First-principles data

Within rev-vdW-DF2, the band of the symmetric C-H stretch of CH3 bonded to Si (one mode per cell) at the reacting site after the step SiH3CH3(g) → SiH2CH3* + H* (at an adatom and the nearest rest atom (bare Si and bare Si)) on clean Si(111)-2×2 with adatoms (lateral cell size 1.5 nm²) (remark: the product may have lower forms) is found to have a harmonic normal-mode frequency of 2932 cm^-1.
The band of the symmetric C-H stretch of CH3 bonded to C (2 modes per cell) at the reacting site after the step O-H* + Hf(MeCp)2Me(OMe) → O-Hf(MeCp)2(OMe)* + CH4 on hydroxylated α-cristobalite SiO2(101) (single silanols, 4.9 OH/nm²) (lateral cell size 1.6 nm²) was studied in rev-vdW-DF2 (remark: such values missed their lab check in r2SCAN+rVV10; the product may have lower forms), where its intensity-weighted band center in the harmonic approximation equals 2940 cm^-1.